Computed values

| Crystal | Space group | System | Functional | Remark | Specific surface energy [J m⁻²] |
|---|---|---|---|---|---|
| Si₄C | R3m, No. 160 | (11-20) facet, film thickness 5.2 Å | LDA | doubtful: it includes the strain energy of another functional's geometry | 1.2 |
| rutile vanadium dioxide | P4₂/mnm, No. 136 | (001) facet, film thickness 5.6 Å | SevenNet-0 (machine-learned potential) | - | 1.0 |
| WPtNi | Imm2, No. 44 | (100) facet, film thickness 4.1 Å | GGA-PBE | doubtful: it includes the strain energy of another functional's geometry | 2.8 |
| HfZrCN | P4/mmm, No. 123 | (110) facet, film thickness 6.9 Å | GGA-PBE | doubtful: it includes the strain energy of another functional's geometry | 1.5 |
| AlCu | P-6m2, No. 187 | (11-20) facet, film thickness 9.8 Å | GGA-PBE | - | 1.1 |
| AgCd | Pm-3m, No. 221 | (110) facet, film thickness 11.7 Å | SevenNet-0 (machine-learned potential) | - | 0.6 |
| NiAs-type AuSn | - | (10-10) facet, film thickness 3.8 Å | PET-OMAD-S (machine-learned potential) | - | 0.6 |
| TiSnTe₄ | Imma, No. 74 | (110) facet, film thickness 5.7 Å | AM05 | doubtful: it includes the strain energy of another functional's geometry | 0.2 |
| O3-NaScO₂ | R-3m, No. 166 | (11-20) facet, film thickness 7.9 Å | RPBE | doubtful: it includes the strain energy of another functional's geometry | 1.4 |
| FeB-type titanium monosilicide | Pnma, No. 62 | (001) facet, film thickness 5.0 Å | MACE-MPA-0 (machine-learned potential) | - | 2.3 |
| HfTa₂C₃ | P-3m1, No. 164 | (10-10) facet, film thickness 5.5 Å | GGA-PBEsol | - | 4.1 |
| Ga2Al2N3As | Cm | (010) surface, 8.4 Å film | GGA-PBE | - | 0.4 |
| hexagonal lanthanum oxide | P-3m1, No. 164 | (0001) facet, film thickness 6.2 Å | MACE-MPA-0 (machine-learned potential) | - | 0.6 |
| IrRh₅ | C2/m, No. 12 | (100) facet, film thickness 13.3 Å | GGA-PBEsol | doubtful: it includes the strain energy of another functional's geometry | 2.4 |
| ordered Hg₀.₅Zn₀.₅Se | P6₃mc, No. 186 | (10-10) facet, film thickness 11.0 Å | PBEsol+U | doubtful: it includes the strain energy of another functional's geometry | 0.3 |
| fluorite-type scandium dihydride | Fm-3m, No. 225 | (110) facet, film thickness 6.7 Å | r²SCAN | - | 1.3 |